Within PBEsol, LaCuSb₂ (201) in P4/nmm, tetragonal is found to have a WF of 4.02 eV.

Within r²SCAN, TaReIr₂ in Pmm2, orthorhombic is found to have a r.m.s. velocity on the Fermi surface of 5.66 10⁵ m/s, a plasma frequency along the a axis of 6.09 eV, a plasma frequency for light polarized along b of 4.32 eV and a plasma frequency along the c axis of 6.01 eV.

Within r²SCAN, Hf5Cd2B8 in P-3m1 is found to have a mass density of 10.95 g/cm^3, a formation energy with respect to competing phases of 5 meV atom⁻¹, an energy of cohesion of 6.43 eV per atom and a N(E_F) of 0.16 per eV per atom.

Within r²SCAN, Al₂SiO₄F₂ (010) in Pnma, orthorhombic is found to have an E_surf of 1.10 J/m^2.